Calculated properties

crystal	system	functional	remark	result
elementary step *EtCp → *cyclo[C(CHCH3)CHCHCHCH] + *H over Rh(211)	-	rev-vdW-DF2	this method missed its lab check	reaction barrier measured from the adsorbed reactant 0.36 eV
dissociation of adsorbed SiI3N(CH3)2 into adsorbed N(CH3)2 and SiI3 on the Si-terminated NbSi2(10-12) surface	-	optB88-vdW//rev-vdW-DF2	the same calculation in rev-vdW-DF2 missed its lab check; only an estimate, as no saddle converged; further bonds break past the saddle	reaction barrier measured from the adsorbed reactant 0.05 eV; transition-state energy referenced to the vapor-phase reactant -1.05 eV
N2H4* dissociation to NH2NH* + H* on NH/Mo(110) with 7.1 NH species/nm²	1.12 nm² cell	r2SCAN+rVV10//rev-vdW-DF2	the same calculation in rev-vdW-DF2 missed its lab check on clean surfaces' barriers; the layer has a lower arrangement that the search missed; the layer rearranges into a higher form than its reference, and a lower one may exist; the search may have missed a lower arrangement of the layer	reaction barrier measured from the adsorbed reactant 0.57 eV; ΔEa,app (covered − clean), with gas-phase reference states 0.80 eV
reaction H2* → 2 H* on Si-terminated tetragonal MoSi2(112) precovered with 12.1 Si per nm²	1.24 nm² cell	RPBE//rev-vdW-DF2	the surface itself rearranges; the layer rearranges into a lower form than its reference	reaction barrier measured from the adsorbed reactant 0.80 eV; Ea,rev (from separately adsorbed products) 1.81 eV; transition-state energy referenced to the vapor-phase reactant 0.83 eV
surface reaction CH3C(C)CH3_ads → CH3C(C)CH2_ads + H_ads on CoAl(110), Al/Co termination	-	rev-vdW-DF2	this method missed its lab check	reaction barrier measured from the adsorbed reactant 1.05 eV
cyclo[C(CHCH2)CHCHCHCH]_ads → cyclo[C(CHCH)CHCHCHCH]_ads + H_ads at the ruthenium (0001) surface	-	RPBE//rev-vdW-DF2	-	reaction barrier measured from the adsorbed reactant 0.50 eV
cleavage of hydrogen from surface-bound CHNH, with HCN and H both staying adsorbed, on C54-TiSi2(111) terminated by silicon	-	rev-vdW-DF2	this method missed its lab check	reaction barrier measured from the adsorbed reactant 1.20 eV
surface reaction NH2NH_ads → NH2N_ads + H_ads on single-crystal W(110)	-	RPBE//rev-vdW-DF2	-	reaction barrier measured from the adsorbed reactant 1.12 eV
cleavage of bromine from surface-bound CH3Br, with CH3 and Br both staying adsorbed, on tetragonal WSi2(112) terminated by silicon	-	RPBE//rev-vdW-DF2	-	reaction barrier measured from the adsorbed reactant 0.59 eV; transition-state energy referenced to the vapor-phase reactant 0.63 eV
the reaction Ni(iPr-dad)* → Ni(CH3CH(CH3)NCHCHNC(CH3)CH3)* + H* on Al/Ni-terminated NiAl(110)	iPr-dad: 1,4-diisopropyl-1,4-diazabutadiene	r2SCAN+rVV10//rev-vdW-DF2	the same calculation in rev-vdW-DF2 missed its lab check	reaction barrier measured from the adsorbed reactant 0.53 eV
splitting of an adsorbed C2H4 molecule into 2 CH2 adspecies on Pt(111)	-	rev-vdW-DF2	this method missed its lab check	reaction barrier measured from the adsorbed reactant 1.97 eV; transition-state energy referenced to the vapor-phase reactant 0.48 eV
surface reaction AlH(CH3)_ads → Al(CH3)_ads + H_ads on IrAl(110), Al/Ir termination	-	optB88-vdW//rev-vdW-DF2	the same calculation in rev-vdW-DF2 missed its lab check; a bond is so stretched that an adsorbate may be little more than its pieces	reaction barrier measured from the adsorbed reactant 0.18 eV